First-principles data

InGaSSe (P3m1), +1.2% biaxial strain in the (0001) plane / PBE+D3(BJ) / E_strain: 2.112 meV/atom / avg. in-plane stress (+ = tension): 1.098 GPa
ordered Mg₀.₅Zn₀.₅O (P3m1), P3m1 site ordering, fraction of unlike pairs = 33% / PBEsol+D3 / average volume per atom: 12 Å³/atom
Mn₂Co₃Ni₃ (Pmm2) / DFT-PBEsol / a-axis length: 3.460 angstrom / cell length b: 4.902 angstrom / cell length c: 4.907 angstrom / ρ: 9.233 g/cc / average nearest-neighbor distance: 2.424 angstrom / shortest bond length from Ni to its first coordination sphere: 2.421 angstrom
SnZrF6, sheet, +0.5% biaxial strain in its plane / HSE06@PBE / electron affinity (EA): 1.3 eV
Pt / AM05 / bulk modulus B0: 295 GPa [observed: bulk modulus 282.7 GPa (fcc, 298 K, derived from single-crystal elastic constants)]
Sr2CaO3 (P-3m1), +2.4% biaxial strain in the (0001) plane / revPBE+D3 / average volume per atom: 17 Å³/atom
SrPbCrNbO₆ (F-43m), (001) plane strained biaxially by -2.25%, remaining dimensions unchanged / DFT-PBE / maximum local spin moment: 2.207 Bohr magnetons / E_strain: 17.50 meV/atom / avg. in-plane stress (+ = tension): -10.31 GPa
3C-SiC (F-43m) / DFT-PBEsol / a-axis length: 4.359 angstrom / ρ: 3.215 g/cc / average nearest-neighbor distance: 1.888 angstrom [observed: a = 4.358 Å (β), density 3.21 g/cm³ (β (3C), 293 K)]
ordered InAs₀.₅P₀.₅ (P-4m2), uniaxial strain ε = -2% along [001] / DFT-PBE / average volume per atom: 28 Å³/atom
TiS₂ (P6₃/mmc), at 4 GPa / GFN1-xTB (tight binding) (remark: doubtful) / enthalpy difference with respect to the P42/nmc structure: 151.9 meV/atom
BP (Fm-3m) / PET-OMat-S (machine-learned potential) / energy difference ΔE with respect to the wurtzite phase: 1019 meV/atom
ordered Na₀.₅K₀.₅Cl (P4/mmm) / revPBE / average volume per atom: 30 Å³/atom